First-principles data

learned potential, on a structure that it relaxed and DFT didn't run on Hf6Fe16Si7 (1 1 1) in Fm-3m, no. 225, slab: large finished: E_ads(S) from an ML potential on its own relaxed geometry without DFT relaxation = -3.48 eV
learned potential, on a structure that it relaxed and DFT didn't run on Fe11Si5 in Pm-3m, (110) surface, slab: large finished: E_ads(S) from an ML potential on its own relaxed geometry without DFT relaxation = -2.57 eV
learned potential, on a structure that it relaxed and DFT didn't run on KWBr6 (0 1 0) in Cm, no. 8, slab: large finished: E_ads(S) from an ML potential on its own relaxed geometry without DFT relaxation = 0.68 eV